* wurtzite aluminium nitride, Ca-Zn pair (Ca<sub>Al</sub>–Zn<sub>Al</sub>), charge +1, spin 3/2, about Cs symmetry, nucleus: Al with 4 N at 1.86 to 1.90 Å, 1.9 Å from the atom with the most spin, mean of 2 alike, the lower in isotropic coupling's size of 2 such: r2SCAN on HSE06 geometries (remark: a state with opposed spins is lower; the ground state is unsure) ²⁷Al quadrupolar coupling constant 5.77 MHz, site spin magnetisation (Voronoi-cell integration) -0.005 electrons
* α-aluminium oxide, Ta in an interstitial position (Ta<sub>i</sub>), charge -1, spin 1, about C1 symmetry, nucleus: Al with 3 O at 1.78 to 1.90 Å, 2.61 Å from the atom with the most spin: DD-PBE0 on HSE06 geometries (remark: this charge is never the stable one; the ground state is unsure) ²⁷Al quadrupolar coupling constant -12.7 MHz, site spin magnetisation (Voronoi-cell integration) 0.093 electrons